1. cobalt(II,III) oxide (Co3O4) [Pmma]: DFT-r2SCAN formation energy -1.28 eV per atom [experimental value: Co3O4 (spinel, Fd-3m): formation enthalpy = -210 kcal/mol (298 K)]
2. Mn6Na5P2Sb4 [I4/mmm]: DFT-PBE formation energy -0.24 eV per atom
3. CsMgAs [P63/mmc]: HSEsol formation energy -0.62 eV per atom
4. nickel carbodiimide (NiCN2) [Pnnm]: DFT-r2SCAN formation energy 0.12 eV per atom
5. cesium tetrafluoroborate (CsBF4) [Pnma]: DFT-r2SCAN formation energy -3.26 eV per atom [experimental value: formation enthalpy = -1887.8 kJ/mol (298 K)]
6. Dy3PtAl3Si2 [P-62m]: DFT-PBE formation energy -0.88 eV per atom
7. KRb2Se4Ta [P-1]: DFT-r2SCAN formation energy -1.33 eV per atom
8. AlNi4Si [Pmn21]: DFT-r2SCAN formation energy -0.52 eV per atom
9. ErNaO8S2 [P21/m]: r2SCAN0 formation energy -2.31 eV per atom
10. AgCl2Cs [Cccm]: DFT-r2SCAN formation energy -1.42 eV per atom
11. Ag2F13Na2 [P1]: DFT-r2SCAN formation energy -1.31 eV per atom
12. CsFe2HO4 [Ama2]: DFT-PBE formation energy -1.36 eV per atom
13. ClF3K2Pd [Amm2]: r2SCAN+rVV10 formation energy -2.22 eV per atom
14. F6FeKNa2 [C2/m]: r2SCAN+U formation energy -2.79 eV per atom
15. Co2LiO4 [P2/c]: r2SCAN+U formation energy -1.35 eV per atom
16. Al4As5B [I-4]: HSEsol formation energy -0.43 eV per atom